Computed values

| compound | space group | functional | remark | result |
|---|---|---|---|---|
| GdLu2H3O3 | Pnma | r2SCAN | - | max. atomic moment 6.84 Bohr magnetons; net magnetization 0.00 T; energy gain of the FM state over the most stable alternative spin configuration -1 meV per magnetic atom |
| tetragonal Mg11Zn4TiS16 (magnesium zinc titanium sulfide) | I-42m, tetragonal | r2SCAN | the magnetic order is undecided | max. atomic moment 1.42 Bohr magnetons; net magnetization 0.03 T; energy gain of the FM state over the most stable alternative spin configuration 0.0 meV per magnetic atom |
| rhombohedral Ba4Te3 (barium telluride) | R-3m, rhombohedral | r2SCAN+rVV10 | - | max. atomic moment 0.05 Bohr magnetons; net magnetization 0.00 T; magnitude of the spin polarization at the Fermi level 0.00 %; energy gain of the FM state over the most stable alternative spin configuration -56 meV per magnetic atom |
| Ba3CoO5 | I4/mcm | r2SCAN+U | - | max. atomic moment 2.95 Bohr magnetons; net magnetization 0.00 T; energy gain of the FM state over the most stable alternative spin configuration -1 meV per magnetic atom |
| monoclinic Li15MnO8 (lithium manganese oxide) | Pm, monoclinic | r2SCAN | - | max. atomic moment 3.28 Bohr magnetons; net magnetization 0.00 T; energy gain of the FM state over the most stable alternative spin configuration -1 meV per magnetic atom |
| cubic Ce6TaN8 (cerium tantalum nitride) | Fm-3m, cubic | r2SCAN | - | max. atomic moment 0.59 Bohr magnetons; net magnetization 0.20 T; magnitude of the spin polarization at the Fermi level 74 %; energy gain of the FM state over the most stable alternative spin configuration 8 meV per magnetic atom |
| tetragonal Ba3ZnO (barium zinc oxide) | I4/mcm, tetragonal | r2SCAN | - | max. atomic moment 0.28 Bohr magnetons; net magnetization 0.00 T; magnitude of the spin polarization at the Fermi level 0.00 %; energy gain of the FM state over the most stable alternative spin configuration -42 meV per magnetic atom |
| MgNb7V7AsO32 | P1 | r2SCAN+U | the magnetic order is undecided | max. atomic moment 1.43 Bohr magnetons; net magnetization 0.11 T; energy gain of the FM state over the most stable alternative spin configuration -15 meV per magnetic atom |
| Co3AlSi3 | Ia-3d | r2SCAN | the magnetic order is undecided | max. atomic moment 0.10 Bohr magnetons; net magnetization 0.04 T; magnitude of the spin polarization at the Fermi level 61 %; energy gain of the FM state over the most stable alternative spin configuration 1.5 meV per magnetic atom |
| PbCdRu2O7 | Imma | r2SCAN | - | max. atomic moment 1.23 Bohr magnetons; net magnetization 0.00 T; magnitude of the spin polarization at the Fermi level 0.00 %; energy gain of the FM state over the most stable alternative spin configuration -69 meV per magnetic atom |
| tetragonal YMnFeO4 (yttrium manganese iron oxide) | P4122, tetragonal | r2SCAN | - | max. atomic moment 3.95 Bohr magnetons; net magnetization 0.00 T; energy gain of the FM state over the most stable alternative spin configuration -297 meV per magnetic atom |
| orthorhombic Al2VO4 (aluminum vanadium oxide) | Imma, orthorhombic | r2SCAN | - | max. atomic moment 1.98 Bohr magnetons; net magnetization 0.51 T; energy gain of the FM state over the most stable alternative spin configuration 3 meV per magnetic atom |
| Co2AlB2 | I41/amd | r2SCAN | the magnetic order is undecided | max. atomic moment 0.28 Bohr magnetons; net magnetization 0.00 T; magnitude of the spin polarization at the Fermi level 0.00 %; energy gain of the FM state over the most stable alternative spin configuration -1 meV per magnetic atom |
| hexagonal Sc6CoSb2 (scandium cobalt antimonide) | P-62m, hexagonal | r2SCAN | - | max. atomic moment 1.08 Bohr magnetons; net magnetization 0.20 T; magnitude of the spin polarization at the Fermi level 39 %; energy gain of the FM state over the most stable alternative spin configuration 64 meV per magnetic atom |
| orthorhombic Mg2VO5 (magnesium vanadium oxide) | Pnnm, orthorhombic | r2SCAN+U | the magnetic order is undecided | max. atomic moment 0.75 Bohr magnetons; net magnetization 0.11 T; energy gain of the FM state over the most stable alternative spin configuration 0.0 meV per magnetic atom |
| rhombohedral Ni10Co5O16 (nickel cobalt oxide) | R-3m, rhombohedral | r2SCAN+U | - | max. atomic moment 2.57 Bohr magnetons; energy gain of the FM state over the most stable alternative spin configuration -88 meV per magnetic atom |
| tetragonal Ti4RuO2 (titanium ruthenium oxide) | I4/mmm, tetragonal | r2SCAN | - | max. atomic moment 0.58 Bohr magnetons; net magnetization 0.00 T; magnitude of the spin polarization at the Fermi level 0.00 %; energy gain of the FM state over the most stable alternative spin configuration -23 meV per magnetic atom |
| trigonal Mn2GeO6 | P-31m, trigonal | r2SCAN | - | max. atomic moment 2.39 Bohr magnetons; net magnetization 0.00 T; energy gain of the FM state over the most stable alternative spin configuration -25 meV per magnetic atom |
| hexagonal Pr-Ni compound Pr4Ni25 | P6/mmm, hexagonal | r2SCAN | 4f moments left out | max. atomic moment 0.87 Bohr magnetons; net magnetization 0.32 T; magnitude of the spin polarization at the Fermi level 65 %; energy gain of the FM state over the most stable alternative spin configuration 14 meV per magnetic atom |
| tetragonal Ba4Sm2Cu5SbO14 | P4/mbm, tetragonal | r2SCAN | 4f moments left out | max. atomic moment 0.50 Bohr magnetons; net magnetization 0.00 T; magnitude of the spin polarization at the Fermi level 0.00 %; energy gain of the FM state over the most stable alternative spin configuration -62 meV per magnetic atom |
| triclinic Mn8TiSi15O40 | P-1, triclinic | r2SCAN+U | the magnetic order is undecided | max. atomic moment 4.18 Bohr magnetons; net magnetization 0.00 T; energy gain of the FM state over the most stable alternative spin configuration -3 meV per magnetic atom |
| monoclinic KMnW2O8 (potassium manganese tungsten oxide) | C2/c, monoclinic | r2SCAN | - | max. atomic moment 3.23 Bohr magnetons; net magnetization 0.00 T; energy gain of the FM state over the most stable alternative spin configuration -7 meV per magnetic atom |
| CoPt2Zn | P4/mmm | r2SCAN | - | max. atomic moment 2.18 Bohr magnetons; net magnetization 0.00 T; magnitude of the spin polarization at the Fermi level 0.00 %; energy gain of the FM state over the most stable alternative spin configuration -105 meV per magnetic atom |
| CrW6Mo7Te28 | P-6 | r2SCAN+rVV10 | - | max. atomic moment 2.41 Bohr magnetons; net magnetization 0.00 T; energy gain of the FM state over the most stable alternative spin configuration -5 meV per magnetic atom |